crystal  system  method  remark  result
GaCl3 adsorbed on α-cristobalite SiO2(101) with 2.4 OSiMe3 and 2.4 OH per nm²  coverage 0.61 per nm², intact  rev-vdW-DF2//r²SCAN+rVV10  not checked against measurements; distant slab atoms move, so it may depend on the cell's size; one of several forms of this termination; counts from the monomer, though the vapour can be largely dimers  E$_{slab}$+ads − E$_{slab}$ − E$_{ads}$,free -0.93 eV
NMe2Pr adsorbed on hydroxylated α-Al2O3(0001), with 15.3 bridging OH per nm²  coverage 0.73 per nm², intact  HSE06-D3//r²SCAN+rVV10  not checked against measurements  E$_{slab}$+ads − E$_{slab}$ − E$_{ads}$,free -0.84 eV
CH$_{4}$/NiAl(110) adsorption system (Al/Ni-terminated, 12.8 Al/nm² preadsorbed)  0.94 nm² cell  r²SCAN+rVV10//rev-vdW-DF2  the same calculation in rev-vdW-DF2 missed its lab check on clean surfaces  chemisorption or physisorption energy (negative if bound) -0.11 eV; coverage-induced change in adsorption energy from the clean surface (positive if weaker) 0.01 eV
fluorine adatom on the (211) surface of rhodium  -  optB88-vdW//rev-vdW-DF2  the same calculation in rev-vdW-DF2 missed its lab check  chemisorption or physisorption energy (negative if bound) -4.28 eV; E$_{f}$ (vs. HF(g), H$_{2}$(g)) -0.49 eV
NH$_{2}$ on fluorinated m-HfO$_{2}$(001) (7.6 bridging F/nm²)  coverage 0.95 per nm², intact  HSE06-D3//r²SCAN+rVV10  not checked against measurements; one of several forms of this termination; the surface is metastable, as it has a lower form  E$_{slab}$+ads − E$_{slab}$ − E$_{ads}$,free -1.28 eV
NO adsorbed on Si-terminated CoSi2(111) precovered with 2.7 O per nm²  1.12 nm² cell  optB88-vdW//rev-vdW-DF2  the same calculation in rev-vdW-DF2 missed its lab check on clean surfaces; the surface itself rearranges  chemisorption or physisorption energy (negative if bound) -2.36 eV; coverage-induced change in adsorption energy from the clean surface (positive if weaker) -0.63 eV
SiH$_{2}$I$_{2}$ on mono-F-terminated Si(100)-(2×1), both dimer atoms carrying one F each  coverage 0.85 per nm², intact  HSE06-D3//r²SCAN+rVV10  not checked against measurements; at best metastable, as a reacted form is lower in r2SCAN+rVV10  E$_{slab}$+ads − E$_{slab}$ − E$_{ads}$,free -0.46 eV
GaMe3 adsorbed on bare monoclinic ZrO2(-111)  coverage 0.75 per nm², intact  HSE06-D3//r²SCAN+rVV10  not checked against measurements  E$_{slab}$+ads − E$_{slab}$ − E$_{ads}$,free -1.72 eV